Simulation summary

crystal, space group, system, functional, remark, result
RhTi, No. 166, "(11-20)-oriented surface, thickness t = 8.8 Å", vdW-DF-cx, doubtful: it includes the strain energy of another functional's geometry, specific surface energy 2.20 J m⁻²
WIrO5, No. 38, "(0 1 0)-oriented surface, thickness t = 3.9 Å", PBEsol, -, vacuum work function 5.70 eV
galaxite (Al2MnO4), -, "neutral Al-on-Mn antisite defect, 28 atoms per supercell", r²SCAN, -, average outward displacement of the defect's nearest neighbors -0.174 Å; greatest distance moved by any host atom 0.179 Å
Ba3Cd2As4, C2/m, -, PBE, -, theoretical band gap 0.00 eV